DFT results

[PBEsol ΔSCF on r²SCAN+rVV10 geometries] TiO₂(101) (anatase, clean surface), surface Ti atom (bonded to 5 O, and to As of the adsorbate; 0.8 Å below the adsorbate-free surface's top heavy atom) beside intact adsorbed AsH3, coverage 0.86 per nm² (remark: its lab check passed, but had no case like this; its calibration, in a metal, may not carry over; less sure for a transition metal in a compound): Ti 2p3/2 core ionization energy (relative to the vacuum level of the surface with no adsorbate, calibrated using one experimental peak) = 462.88 eV